Calculated properties

Crystal  Symmetry  Case  Theory  Remark  Result  experimental value
cubic SrSe  Pm3̄m  on the lattice of BaSe  MS-B86bl  -  calculated band gap Eg 1.91 eV  unstrained SrSe (NaCl type, Fm-3m): optical gap 3.73 eV (300 K, absorption edge)
monoclinic Sn₃Pb₃S₂Te₄  Pm  +0.5% uniaxial strain along [100]  HSE06  -  longest Sn–neighbour distance in the first coordination sphere 3.544 angstrom  -
V3Mo5  P4/mmm  -  PET-OMat-S (machine-learned potential)  -  average volume per atom 14.8 Å³ per atom  -
rock-salt YAs  Fm-3m  -  PBEsol  -  DOS within ~0.2 eV of EF 0.117 states/eV per atom  -
cubic PdTe  Fm3̄m  +1% biaxial strain in the (001) plane  PET-OMat-S (machine-learned potential)  without LO-TO splitting  highest phonon wavenumber at q = 0 (without LO–TO splitting) 134 1/cm  -
trigonal RbNaAg₂Te₂  P3̄m1  -  r2SCAN  -  ΔEf -0.72 eV per atom  -
NbSi  Cmmm  -  LDA  doubtful: it includes the strain energy of another functional's geometry  ΔEf -0.37 eV per atom  -
monoclinic Ba₄Zn₂PNAs₂  Pm  -1.5% biaxial strain in the (001) plane  evGW0@PBEsol  doubtful: the step to a band edge, which was taken from another method's bands, may not hold here  calculated band gap Eg 1.00 eV  -
Ca2AgBiSe4  P2/m  -  LDA  -  hole effective mass (harmonic mean over directions) 0.336 m_0  -
rhombohedral Mg₂CoCuO₆  R3  -  r2SCAN  -  ΔEf -1.59 eV per atom  -
rhombohedral Eu₄MgIn₃  R3̄m  -  r2SCAN  -  DOS within ~0.2 eV of EF 1.485 states/eV per atom; DOS spin polarization near EF 62.23 %; Voigt–Reuss–Hill shear modulus 18.84 GPa; E_VRH 47.63 GPa; stiffness matrix element C11 71.37 GPa; stiffness matrix element C12 19.88 GPa  -
rhombohedral SiCl₃  R3̄  -  HSE06+D3  -  calculated Eg^dir 6.584 eV; Voigt–Reuss–Hill shear modulus 2.33 GPa; E_VRH 5.98 GPa; stiffness matrix element C11 9.40 GPa; stiffness matrix element C12 2.68 GPa; stiffness matrix element C13 1.36 GPa  -
MgCdZnSe3  P63mc  -  BLYP  -  ΔEf -1.00 eV per atom  -
K2Cd2STeSe  Cm  -  PBEsol  doubtful  hole effective mass (harmonic mean over directions) 0.471 m_0  -
orthorhombic Mn₅Co₆Cd  Cmmm  -  SevenNet-l3i5 (machine-learned potential)  -  average volume per atom 12.5 Å³ per atom  -
tetragonal La₂Ir₃CuGa₄  P4̄m2  -  LDA  -  DOS within ~0.2 eV of EF 0.715 states/eV per atom  -
SrBaHfVO6  F-43m  -  PBEsol  -  ΔEf -3.15 eV per atom  -
tetragonal PdCu  P4/mmm  on the lattice of AuCu  r2SCAN  -  DOS within ~0.2 eV of EF 0.556 states/eV per atom; mean Fermi speed 5.448 10⁵ m/s  -
cubic MnAgCuAl  F4̄3m  -  PBEsol  -  orbital moment m_orb of the most strongly magnetic element 0.002 μB  -
orthorhombic HfSe₂  Pnma  -  HSE06+D3(BJ)  -  calculated band gap Eg 0.45 eV  HfSe2 (P-3m1): band gap 1.13 eV (n-type)
hexagonal Xe  P6₃/mmc  -  rVV10  without LO-TO splitting  highest phonon wavenumber at q = 0 (without LO–TO splitting) 55 1/cm  -
InBiSe2  Cm  -  HSE06  doubtful: it includes the strain energy of another functional's geometry  E_rel (reference: R3m ordering, 40% unlike pairs) -0.979 meV/atom  -
orthorhombic In₂Al₂As₃Sb  Fmm2  -  PBEsol  -  average electron effective mass 0.05 m_0  -
rhombohedral La₃Y₃Pd₈  R3  -  HSE06  -  DOS within ~0.4 eV of EF 0.456 states/eV per atom  -
hexagonal Ga₂TeS  P6̄m2  P3m1 order with 0% unlike pairs  rev-vdW-DF2  -  ΔEf -0.46 eV per atom  -
trigonal HfTi₂SnS₈  P3m1  at 1 GPa  HSE06+D3  -  average electron effective mass 0.88 m_0  -
Sn5C4O  Immm  +1.5% biaxial strain in the (001) plane  PBEsol  -  average volume per atom 14.0 Å³ per atom  -
tetragonal Al₄GaP₅  I4̄  -  r2SCAN  -  ΔEf -0.70 eV per atom  -
orthorhombic HfO₂  Pca2₁  +3.38% shear strain between [010] and [001]  HSE06+BSE  -  lowest direct exciton binding energy 0.599 eV; energy of the first bright exciton 5.735 eV; index of refraction at 589 nm (excitons included) 2.247  unstrained HfO2 (phase not stated): refractive index 2.08 (at 480 nm)
LaAlTiO5  C2/c  -  DD-r2SCANH  -  absorption edge at α = 10 μm⁻¹ 6.854 eV; power reflection coefficient at 589 nm 9.788 %; index of refraction at 589 nm 1.911; extinction coefficient κ (λ = 589 nm) 0.000; index of refraction at 193 nm 2.384; extinction coefficient κ (λ = 193 nm) 0.076  -
cubic Zr₄Ir₃RhPt₄Zn₄  P4̄3m  -  MACE-MPA-0 (machine-learned potential)  -  minimum optical phonon frequency ω_min at the Γ point (imaginary modes negative) 19.30 1/cm  -
triclinic Ta₂V₂CrRh  P1̄  -  PET-OMat-S (machine-learned potential)  -  ΔEf -0.14 eV per atom  -